{"compound": "PtSnS2Se2", "space_group": "P3m1", "system": "Nb at the Sn position, 1 in 4", "method": "r2SCAN meta-GGA", "remark": "doubtful: it includes the strain energy of another functional's geometry", "energy of substitution [eV]": -1.49}